DFT results

A Ga atom (neighbours O at 1.81, 1.82 and 1.84 Å; H at 1.59 Å; nearest metal Ga at 3.04 Å; 1.59 Å from the defect) at an O vacancy holding two H (charge 0; as two H on metals; the missing O was bonded to 3 Ga; nearest metals Ga at 1.7 Å, Ga at 1.9 Å, Ga at 2.0 Å, Ga at 3.2 Å and Zn at 3.2 Å) in gallium zinc oxide (amorphous, 5 Ga per 1 Zn) was studied in LAK on r²SCAN geometries (remark: such values missed their lab check; a learned potential made the glass; includes a lasting rearrangement of the glass), where its ⁷¹Ga QCC (C_Q) equals 13.0 MHz and its electric field gradient asymmetry parameter equals 0.79. A Ga atom (bonded to 4 O at 1.80 to 1.88 Å) in indium gallium oxide (amorphous, 2 In per 1 Ga) (pristine, quenched model 3) was studied in HSE06 on r²SCAN geometries (remark: such values missed their lab check; a learned potential made the glass), where its ⁷¹Ga QCC (C_Q) equals 22.9 MHz. A Ga atom (with a share of the trapped electrons; neighbours O at 1.92, 1.97 and 2.11 Å; nearest metal Ga at 2.85 Å; 3.16 Å from the defect) at interstitial H (charge -1; as a hydroxyl; nearest metals Ga at 2.5 Å, Ga at 2.5 Å, Ga at 2.7 Å, Ga at 3.2 Å and Ga at 3.2 Å) in amorphous Ga$_2$O$_3$ was studied in r2SCAN meta-GGA (remark: such values missed their lab check; a learned potential made the glass; metals trap two of the electrons), where its ⁷¹Ga QCC (C_Q) equals -32.7 MHz and its electric field gradient asymmetry parameter equals 0.60. Within r2SCAN meta-GGA, a Ga atom (bonded to 4 O at 1.80 to 1.86 Å) in amorphous Ga-Zn oxide (Ga:Zn = 1:1) (defect-free, quenched sample 5) (remark: such values missed their lab check; a learned potential made the glass) is found to have a ⁷¹Ga QCC (C_Q) of -9.7 MHz and an electric field gradient asymmetry parameter of 0.21. A Ga atom (bonded to 4 O; 2.49 Å from the defect) at interstitial H (charge -1; as a hydroxyl; nearest metals Zn at 2.5 Å, Ga at 2.5 Å, Zn at 2.6 Å, Zn at 2.7 Å and Zn at 3.0 Å) in gallium zinc oxide (amorphous, 1 Ga per 2 Zn) was studied in HSE06 on r²SCAN geometries (remark: such values missed their lab check; a learned potential made the glass; metals trap two of the electrons, and in HSE06 such forms are almost never as stable as charge +1; includes a lasting rearrangement of the glass), where its ⁷¹Ga QCC (C_Q) equals 22.6 MHz. A Ga atom (bonded to 4 O; 3.79 Å from the defect) at interstitial H (charge -1; as H on metal; nearest metals In at 1.8 Å, In at 3.0 Å, Ga at 3.1 Å, Ga at 3.2 Å and Ga at 3.2 Å) in amorphous In-Ga-Zn oxide (In:Ga:Zn = 1:4:1) was studied in LAK on r²SCAN geometries (remark: such values missed their lab check; a learned potential made the glass; usually not the lowest form at this charge; includes a lasting rearrangement of the glass; the sign means little, as η is near 1), where its ⁷¹Ga QCC (C_Q) equals 19.5 MHz. Within LAK on r²SCAN geometries, a Ga atom (bonded to 4 O; 3.15 Å from the defect) at an O vacancy holding two H (charge +2; as one H on metal and a hydroxyl; the missing O was bonded to 3 Ga; nearest metals Ga at 1.8 Å, Ga at 2.1 Å, Ga at 2.1 Å, Ga at 3.1 Å and Ga at 3.6 Å) in indium gallium oxide (amorphous, 1 In per 5 Ga) (remark: such values missed their lab check; a learned potential made the glass) is found to have a ⁷¹Ga QCC (C_Q) of -17.6 MHz. A Ga atom (neighbours O at 1.86, 1.93, 2.01 and 2.02 Å; H at 1.64 Å; nearest metal Zn at 3.11 Å; 1.64 Å from the defect) at interstitial H (charge -1; as H on metal; nearest metals Ga at 1.6 Å, In at 2.2 Å, Zn at 2.6 Å, Zn at 2.7 Å and Ga at 3.6 Å) in amorphous In-Ga-Zn oxide (In:Ga:Zn = 1:1:2) was studied in HSE06 on r²SCAN geometries (remark: such values missed their lab check; a learned potential made the glass; usually not the lowest form at this charge; includes a lasting rearrangement of the glass), where its ⁷¹Ga QCC (C_Q) equals -17.0 MHz and its electric field gradient asymmetry parameter equals 0.45. Within r2SCAN meta-GGA, a Ga atom (bonded to 4 O; 1.84 Å from the defect) at an O vacancy with one H 5.5 Å away (charge +1; as H on metal; the missing O was bonded to 1 In and 2 Ga; the metals nearest to the vacant site are Ga at 1.8 Å, Ga at 2.1 Å, In at 2.3 Å, Ga at 2.8 Å and Ga at 3.3 Å) in amorphous InGaZnO_x (In/Ga/Zn molar ratio 2/3/1) (remark: such values missed their lab check; a learned potential made the glass) is found to have a ⁷¹Ga QCC (C_Q) of 23.4 MHz and an electric field gradient asymmetry parameter of 0.84. Within LAK on r²SCAN geometries, a Ga atom (bonded to 4 O; 3.56 Å from the defect) at an O vacancy with one H 3.2 Å away (charge -1; as H on metal; the missing O was bonded to 3 In and 1 Ga; the metals nearest to the vacant site are Ga at 1.7 Å, In at 1.8 Å, In at 2.5 Å, Ga at 3.6 Å and Ga at 3.7 Å) in indium gallium oxide (amorphous, 1 In per 1 Ga) (remark: such values missed their lab check; a learned potential made the glass; metals trap two of the electrons, and in HSE06 such forms are almost never as stable as charge +1) is found to have a ⁷¹Ga QCC (C_Q) of 10.5 MHz. A Ga atom (bonded to 4 O; 3.62 Å from the defect) at an O vacancy holding two H (charge 0; as two H on metals; the missing O was bonded to 2 Ga; nearest metals Ga at 1.7 Å, Ga at 1.9 Å, Ga at 2.6 Å, In at 3.4 Å and In at 3.5 Å) in amorphous In-Ga oxide (In:Ga = 1:2) was studied in r2SCAN meta-GGA (remark: such values missed their lab check; a learned potential made the glass; includes a lasting rearrangement of the glass), where its ⁷¹Ga QCC (C_Q) equals 19.9 MHz and its electric field gradient asymmetry parameter equals 0.38. A Ga atom (bonded to 4 O; 3.51 Å from the defect) at an O vacancy (charge +2; the missing O was bonded to 2 Ga and 1 Zn; nearest metals Ga at 1.8 Å, Zn at 2.3 Å, Ga at 2.4 Å, Ga at 3.1 Å and Ga at 3.1 Å) in amorphous Ga-Zn oxide (Ga:Zn = 2:1) was studied in LAK on r²SCAN geometries (remark: such values missed their lab check; a learned potential made the glass), where its ⁷¹Ga QCC (C_Q) equals 27.4 MHz. Within r2SCAN meta-GGA, a Ga atom (neighbours O at 1.86, 1.88, 1.93 and 2.17 Å; H at 1.63 Å; nearest metal Zn at 2.89 Å; 1.63 Å from the defect) at an O vacancy holding one H (charge -1; as H on metal; the missing O was bonded to 1 In, 1 Ga and 2 Zn; nearest metals Zn at 1.6 Å, Zn at 1.8 Å, Ga at 2.2 Å, In at 2.3 Å and Zn at 2.6 Å) in amorphous InGaZnO_x (In/Ga/Zn molar ratio 1/3/6) (remark: such values missed their lab check; a learned potential made the glass; it may ionize in a larger cell; metals trap two of the electrons, and in HSE06 such forms are almost never as stable as charge +1) is found to have a ⁷¹Ga QCC (C_Q) of -11.9 MHz and an electric field gradient asymmetry parameter of 0.63. A Ga atom (bonded to 5 O; 3.77 Å from the defect) at interstitial H (charge -1; as H on metal; nearest metals In at 1.8 Å, Ga at 2.5 Å, Zn at 2.7 Å, In at 3.0 Å and Ga at 3.1 Å) in amorphous InGaZnO_x (In/Ga/Zn molar ratio 3/2/1) was studied in r2SCAN meta-GGA (remark: such values missed their lab check; a learned potential made the glass; usually not the lowest form at this charge), where its ⁷¹Ga QCC (C_Q) equals -18.6 MHz and its electric field gradient asymmetry parameter equals 0.25. A Ga atom (bonded to 5 O; 3.46 Å from the defect) at an O vacancy (charge +2; the missing O was bonded to 1 In, 1 Ga and 2 Zn; nearest metals Zn at 1.9 Å, Ga at 2.2 Å, In at 2.6 Å, Zn at 2.7 Å and Zn at 3.0 Å) in low-density a-InGaZnO$_4$ (ρ = 4.75 g/cm³) was studied in LAK on r²SCAN geometries (remark: such values missed their lab check; a learned potential made the glass; includes a lasting rearrangement of the glass), where its ⁷¹Ga QCC (C_Q) equals -20.6 MHz. Within r2SCAN meta-GGA, a Ga atom (bonded to 4 O at 1.82 to 1.89 Å) (the higher in coupling of 2 such) in amorphous InGaZnO_x (In/Ga/Zn molar ratio 2/1/3) (pristine, quenched model 3) (remark: such values missed their lab check; a learned potential made the glass) is found to have a ⁷¹Ga QCC (C_Q) of -11.7 MHz and an electric field gradient asymmetry parameter of 0.72. A Ga atom (bonded to 4 O; 2.93 Å from the defect) at interstitial H (charge -1; as a hydroxyl; nearest metals Zn at 2.4 Å, Ga at 2.4 Å, In at 2.7 Å, Zn at 2.8 Å and Zn at 2.8 Å) in amorphous InGaZnO_x (In/Ga/Zn molar ratio 1/3/2) was studied in r2SCAN meta-GGA (remark: such values missed their lab check; a learned potential made the glass; metals trap two of the electrons, and in HSE06 such forms are almost never as stable as charge +1; the sign means little, as η is near 1), where its ⁷¹Ga QCC (C_Q) equals -15.4 MHz and its electric field gradient asymmetry parameter equals 0.97. Within LAK on r²SCAN geometries, a Ga atom (bonded to 5 O; 3.68 Å from the defect) at an O vacancy (charge 0; the missing O was bonded to 2 Ga and 1 Zn; nearest metals Zn at 1.6 Å, Ga at 1.7 Å, Ga at 2.3 Å, Ga at 2.8 Å and Zn at 3.7 Å) in amorphous In-Ga-Zn oxide (In:Ga:Zn = 1:2:1) (remark: such values missed their lab check; a learned potential made the glass) is found to have a ⁷¹Ga QCC (C_Q) of -11.7 MHz. Within r2SCAN meta-GGA, a Ga atom (bonded to 4 O; 3.25 Å from the defect) at an O vacancy (charge +2; the missing O was bonded to 1 In, 1 Ga and 1 Zn; nearest metals Ga at 1.9 Å, Zn at 2.0 Å, In at 2.6 Å, Ga at 3.3 Å and Ga at 3.3 Å) in amorphous InGaZnO_x (In/Ga/Zn molar ratio 2/1/2) (remark: such values missed their lab check; a learned potential made the glass; includes a lasting rearrangement of the glass) is found to have a ⁷¹Ga QCC (C_Q) of 17.2 MHz and an electric field gradient asymmetry parameter of 0.10. Within LAK on r²SCAN geometries, a Ga atom (with a share of the trapped electrons; neighbours O at 1.85, 1.87 and 1.90 Å; nearest metal In at 2.79 Å; 1.66 Å from the defect) at an O vacancy with one H 3.7 Å away (charge -1; as H on metal; the missing O was bonded to 4 In; the metals nearest to the vacant site are Ga at 1.7 Å, In at 1.7 Å, In at 1.8 Å, In at 3.2 Å and Zn at 3.6 Å) in amorphous InGaZnO_x (In/Ga/Zn molar ratio 4/1/1) (remark: such values missed their lab check; a learned potential made the glass; it may ionize in a larger cell; metals trap two of the electrons, and in HSE06 such forms are almost never as stable as charge +1; the sign means little, as η is near 1) is found to have a ⁷¹Ga QCC (C_Q) of -10.2 MHz and an electric field gradient asymmetry parameter of 0.93. A Ga atom (bonded to 5 O at 1.89 to 2.02 Å) in amorphous InGaZnO_x (In/Ga/Zn molar ratio 2/1/1) (pristine, quenched model 8) was studied in HSE06 on r²SCAN geometries (remark: such values missed their lab check; a learned potential made the glass), where its ⁷¹Ga QCC (C_Q) equals 17.0 MHz.